| Crystal | Symmetry | System | Method | N(E) within ~0.4 eV of EF [states/eV per atom] |
|---|---|---|---|---|
| Nb4TaHfN6 | P-6m2, #187 | - | DFT (LDA) | 0.237 |
| PdIr2Ti3 | P4/mmm, #123 | - | SCAN | 0.974 |
| Ga6Y2La | P-31m, #162 | Ge substituting for Ga (Ge_{Ga}), 1 in 18 | SG4 | 0.436 |
| V2Ti2GeSi | P4mm, #99 | Zr substituting for vanadium (Zr_{V}), 1 in 8 | DFT (r2SCAN) | 0.599 |